First-principles data

Compound & System & Method & Remark & Transition-state level on the energy profile, with the gas-phase reactant as zero [eV] & ΔΔE_TS (covered − clean, each vs. gas phase) [eV] \\
\hline
the reaction AlH(CH3)2* → AlH(CH3)* + CH3* on Al/Ni-terminated NiAl(110) precovered with 22.4 Ni per nm² & 0.94 nm² cell & RPBE//rev-vdW-DF2 & the surface itself rearranges & -1.69 & -1.15 \\